DFT results

| Formula | Symmetry | Case | Functional | Remark | Result |
|---|---|---|---|---|---|
| Ti3WSi4 | #25 | biaxially strained by +1% in the (001) plane | PET-MAD-S 1.6 (machine-learned potential) | - | atomic volume 14.7 A^3/atom |
| ScRuGe | P-62m | -3.6% biaxial strain in the (0001) plane | DFT-LDA | doubtful | density of electronic states g(E) within roughly 0.2 eV on either side of the Fermi level 0.509 states/eV per atom |